DFT results

When the reaction of adsorbed NiCl with adsorbed H to give adsorbed Ni and adsorbed HCl on Al/Ni-terminated NiAl(110) is calculated with harmonic transition-state theory on RPBE//rev-vdW-DF2 (remark: only an estimate, as no saddle converged), the 200 °C forward rate constant per site at unit coverages, log10(k/s⁻¹) is 0.9, the 300 °C forward rate constant per site at unit coverages, log10(k/s⁻¹) is 3.4, the 400 °C forward rate constant per site at unit coverages, log10(k/s⁻¹) is 5.2 and the log10(k_rev/s⁻¹) at 300 °C, per site at unit coverages is 13.1. We ran r²SCAN-D4//ωB97X-D3(BJ) on the gas-phase ion-pair formation e⁻ + InMe(OiPr) → In(OiPr)⁺ + CH3⁻ + e⁻ (remark: not checked against measurements) and found that its thermochemical reaction threshold ΔE(0 K) is 8.89 eV. When gaseous AlMe2(NHtBu) (name: (tert-butylamido)dimethylaluminium) is calculated with ωB97X-D3(BJ), the central atom–ligand distance d(Al–C) is 1.955 Å, the interatomic distance d(Al-N) is 1.780 Å, the angle subtended at Al by two C atoms is 121 deg, the smallest ∠(C–Al–N) is 115 deg and the largest C–Al–N bond angle is 124 deg. We ran rev-vdW-DF2//r²SCAN+rVV10 on the etch step (*Si)2(*SiF)Si• + XeF2(g) → (*Si)2(*SiF)SiF + XeF(g) (the dangling bond taking F from XeF2) on F/Si(100)-(2×1) with F-Si-Si-F dimers (simulation cell of 1.18 nm²) (remark: not checked against measurements) and found that its adsorption energy of the pre-reaction complex (negative if exothermic) is -0.54 eV, its reaction energy from separated reactants to separated products is -2.87 eV, its energy change on forming the adsorbed products from the separated reactants is -2.98 eV and its E_des of the gaseous product is 0.11 eV.